tetragonal Pt4BaSi4(100) surface (I4/m), 4.2 Å thick / BLYP / work function φ 4.0 eV
Mn2NiAl3 (P4/mmm), (101) surface, 8.0 Å film / r²SCAN / work function φ 4.1 eV
Ni2Pt7, (11-20) slab, thickness ≈ 7 Å, indexed as {211} in the underlying cubic cell, Ir substituted for the outermost Pt / HSE06 (remark: doubtful) / work function φ 5.3 eV
Ni2Hf2Mg, (100) slab, ~7 Å thick, indexed on the ordered crystal's axes / r²SCAN / work function φ 4.0 eV
rhombohedral TaZr2Se6 (R-3), 2D sheet, 2L / vdW-DF2 / work function φ 5.4 eV
SnScSr, (100) slab, around 7 Å in thickness, indices relative to the ordered structure's axes, outermost Sc exchanged for Mn / HSE06 / work function φ 3.2 eV
cubic FeCrSi(110) surface (F-43m), 16.8 Å thick / TM / work function φ 4.7 eV
rhombohedral GaNiPdBa(11-20) surface (R3m), 4.3 Å thick / HSE06 / work function φ 3.4 eV